{"compound": "cesium actinium selenide (CsAcSe2)", "space_group": "R-3m, #166", "method": "r2SCAN+rVV10", "average Bader volume per Cs atom [Å^3]": 40.2, "average Bader volume per Ac atom [Å^3]": 26.4, "average Bader volume per Se atom [Å^3]": 42.9}
{"compound": "HSeF", "space_group": "P1, #1", "method": "r2SCAN+rVV10", "average Bader volume per H atom [Å^3]": 0.9, "average Bader volume per Se atom [Å^3]": 27.5, "average Bader volume per F atom [Å^3]": 17.1}
{"compound": "calcium manganese titanium oxide (Ca8Mn5Ti3O23)", "space_group": "Pmm2, #25", "method": "r2SCAN+U", "average Bader volume per Ca atom [Å^3]": 11.8, "average Bader volume per Mn atom [Å^3]": 6.8, "average Bader volume per Ti atom [Å^3]": 7.1, "average Bader volume per O atom [Å^3]": 12.6}
{"compound": "Y-Pt-Cu compound Y2Pt3Cu", "space_group": "P6_3/mmc, #194", "method": "DFT (r2SCAN)", "average Bader volume per Y atom [Å^3]": 14.7, "average Bader volume per Pt atom [Å^3]": 22.0, "average Bader volume per Cu atom [Å^3]": 13.2}
{"compound": "Ag-Al compound AgAl8", "space_group": "I4/mmm, #139", "method": "DFT (r2SCAN)", "average Bader volume per Ag atom [Å^3]": 21.9, "average Bader volume per Al atom [Å^3]": 15.4}
{"compound": "Sr2GaSnN", "space_group": "P21/m", "method": "r2SCAN+rVV10", "average Bader volume per Sr atom [Å^3]": 20.2, "average Bader volume per Ga atom [Å^3]": 21.1, "average Bader volume per Sn atom [Å^3]": 44.6, "average Bader volume per N atom [Å^3]": 20.4}
{"compound": "Ta3Nb3Rh2", "space_group": "Pmm2", "method": "DFT (r2SCAN)", "average Bader volume per Ta atom [Å^3]": 16.1, "average Bader volume per Nb atom [Å^3]": 15.2, "average Bader volume per Rh atom [Å^3]": 21.0}
{"compound": "TaH6C2O2Br3", "space_group": "P-1", "method": "r2SCAN+rVV10", "average Bader volume per Ta atom [Å^3]": 10.8, "average Bader volume per H atom [Å^3]": 6.2, "average Bader volume per C atom [Å^3]": 9.2, "average Bader volume per O atom [Å^3]": 12.7, "average Bader volume per Br atom [Å^3]": 36.7}
{"compound": "barium iron protactinium sulfide (Ba2FePaS5)", "space_group": "Cmc2_1, #36", "method": "r2SCAN+rVV10", "average Bader volume per Ba atom [Å^3]": 25.7, "average Bader volume per Fe atom [Å^3]": 13.0, "average Bader volume per Pa atom [Å^3]": 19.3, "average Bader volume per S atom [Å^3]": 29.1}
{"compound": "BaMoO3(SeO3)", "space_group": "P21/c", "method": "DFT (r2SCAN)", "average Bader volume per Ba atom [Å^3]": 24.2, "average Bader volume per Mo atom [Å^3]": 9.1, "average Bader volume per Se atom [Å^3]": 14.7, "average Bader volume per O atom [Å^3]": 14.3}
{"compound": "Y-Ag-Zn-Al compound Y2AgZn4Al3", "space_group": "P-4m2, #115", "method": "DFT (r2SCAN)", "average Bader volume per Y atom [Å^3]": 17.0, "average Bader volume per Ag atom [Å^3]": 22.3, "average Bader volume per Zn atom [Å^3]": 21.9, "average Bader volume per Al atom [Å^3]": 14.0}
{"compound": "yttrium tantalum iridium antimonide (YTaIr2Sb2)", "space_group": "Pmn2_1, #31", "method": "DFT (r2SCAN)", "average Bader volume per Y atom [Å^3]": 14.9, "average Bader volume per Ta atom [Å^3]": 15.2, "average Bader volume per Ir atom [Å^3]": 24.8, "average Bader volume per Sb atom [Å^3]": 24.6}
{"compound": "Ir-Pd-Pt compound IrPdPt3", "space_group": "P-1, #2", "method": "DFT (r2SCAN)", "average Bader volume per Ir atom [Å^3]": 14.8, "average Bader volume per Pd atom [Å^3]": 13.7, "average Bader volume per Pt atom [Å^3]": 15.4}
{"compound": "magnesium zirconium oxide (MgZr2O5)", "space_group": "Cmcm, #63", "method": "DFT (r2SCAN)", "average Bader volume per Mg atom [Å^3]": 5.0, "average Bader volume per Zr atom [Å^3]": 10.5, "average Bader volume per O atom [Å^3]": 16.3}
{"compound": "Pd-Pt-Ga compound Pd3Pt12Ga", "space_group": "P4/mmm, #123", "method": "DFT (r2SCAN)", "average Bader volume per Pd atom [Å^3]": 13.5, "average Bader volume per Pt atom [Å^3]": 15.9, "average Bader volume per Ga atom [Å^3]": 10.0}
{"compound": "Sr2NI (strontium nitride iodide)", "space_group": "P6_3/mmc, #194", "method": "r2SCAN+rVV10", "average Bader volume per Sr atom [Å^3]": 19.5, "average Bader volume per N atom [Å^3]": 23.8, "average Bader volume per I atom [Å^3]": 43.5}
{"compound": "Sc2PTe", "space_group": "P6_3/mmc, #194", "method": "DFT (r2SCAN)", "average Bader volume per Sc atom [Å^3]": 11.3, "average Bader volume per P atom [Å^3]": 28.9, "average Bader volume per Te atom [Å^3]": 35.7}
{"compound": "LaYGe", "space_group": "I4/mmm", "method": "DFT (r2SCAN)", "average Bader volume per La atom [Å^3]": 27.8, "average Bader volume per Y atom [Å^3]": 21.4, "average Bader volume per Ge atom [Å^3]": 37.0}
{"compound": "Au-Zn-Ga compound Au8Zn3Ga2", "space_group": "Cmmm, #65", "method": "DFT (r2SCAN)", "average Bader volume per Au atom [Å^3]": 21.8, "average Bader volume per Zn atom [Å^3]": 11.2, "average Bader volume per Ga atom [Å^3]": 11.9}
{"compound": "neptunium zirconium phosphide (Np3ZrP4)", "space_group": "Cmmm, #65", "method": "DFT (r2SCAN)", "average Bader volume per Np atom [Å^3]": 20.8, "average Bader volume per Zr atom [Å^3]": 14.6, "average Bader volume per P atom [Å^3]": 25.3}
{"compound": "Rh-Al compound Rh2Al5", "space_group": "P6_3/mmc, #194", "method": "DFT (r2SCAN)", "average Bader volume per Rh atom [Å^3]": 33.1, "average Bader volume per Al atom [Å^3]": 7.9}
{"compound": "Fr-Pt-Bi compound Fr2PtBi2", "space_group": "Cmcm, #63", "method": "r2SCAN+rVV10", "average Bader volume per Fr atom [Å^3]": 45.0, "average Bader volume per Pt atom [Å^3]": 28.2, "average Bader volume per Bi atom [Å^3]": 45.0}
{"compound": "Mg-Pt-Sn compound Mg8Pt2Sn", "space_group": "C2/m, #12", "method": "DFT (r2SCAN)", "average Bader volume per Mg atom [Å^3]": 7.5, "average Bader volume per Pt atom [Å^3]": 53.0, "average Bader volume per Sn atom [Å^3]": 53.7}
{"compound": "Eu2YbNbO6", "space_group": "P21/c", "method": "DFT (r2SCAN)", "average Bader volume per Eu atom [Å^3]": 17.0, "average Bader volume per Yb atom [Å^3]": 12.5, "average Bader volume per Nb atom [Å^3]": 9.0, "average Bader volume per O atom [Å^3]": 13.6}